First-principles data

Within r²SCAN, Mo at the coincidence interface of Cu(111) with N-terminated TiN(111) (one solute atom per 0.66 nm², matched at 4:3 surface cells, rotated by 30°, TiN strained by -2.4% and -2.4%) (remark: not checked against measurements; an idealized interface, with no sites tried inside the TiN; the two sides sheared, so it depends on the coverage) is found to have a free-surface segregation energy from a substitutional site in bulk Cu (negative if bound) (solute on the Cu fracture surface) of 0.03 eV. Within r²SCAN, Cu(Pd) Σ11 (332)/[1-10] symmetric tilt grain boundary, fcc Cu host with Pd at the boundary (one impurity atom per 1.20 nm²) (remark: not checked against measurements) is found to have a free-surface segregation energy from a substitutional site in bulk Cu (negative if bound) (solute at its most stable site on either fracture surface) of -0.17 eV. Within r²SCAN, Ag at the Cu(111)/Mo(110) coincidence interface (Γ = 1/1.11 atoms/nm², 10:8 interface supercell, twisted by 5.3°, Mo lattice strained 0.3% and -1.7%) (remark: not checked against measurements; an idealized interface, with no sites tried inside the Mo; the conductor would break within itself first) is found to have a free-surface segregation energy from a substitutional site in bulk Cu (negative if bound) (solute on the Mo fracture surface) of -0.51 eV. Within r²SCAN, Os at the Cu(111)/β-Si3N4(0001) coincidence interface (one impurity atom per 0.50 nm², near-coincidence match of 9:1 surface cells, in-plane rotation 0°, misfit accommodated by straining Si3N4 -0.3% and -0.3%) (remark: not checked against measurements; an idealized interface, with no sites tried inside the Si3N4; the conductor would break within itself first; the fracture surfaces are metastable; includes a transfer of charge that parted faces wouldn't have) is found to have a free-surface segregation energy from a substitutional site in bulk Cu (negative if bound) (solute on the Si3N4 fracture surface) of 0.88 eV. interfacial Ta in the Cu(111)/two-layer graphene coincidence supercell (area per solute 0.66 nm², commensurate at 12:13 surface cells, twist angle of 16.1°, in-plane strains of -1.5% and -1.5% in the graphene) was studied in r2SCAN+rVV10 (remark: not checked against measurements; an idealized interface, with no sites tried inside the graphene), where its free-surface segregation energy from a substitutional site in bulk Cu (negative if bound) (solute on the graphene fracture surface) equals 5.53 eV. Ni at the Cu(111)/Ti(0001) coincidence interface (Γ = 1/0.66 atoms/nm², 4:3 interface supercell, twisted by 30°, Ti lattice strained -0.6% and -0.6%) was studied in r²SCAN (remark: not checked against measurements; an idealized interface, with no sites tried inside the Ti; the conductor would break within itself first), where its free-surface segregation energy from a substitutional site in bulk Cu (negative if bound) (solute on the Ti fracture surface) equals 0.17 eV.